Calculated properties

formula, space group, experiment, functional, calculated VBM–CBM gap [eV]
MoTe2, C2/m, MoTe2 (phase not stated): band gap = 1.0 eV (bulk), mBEEF, 0.00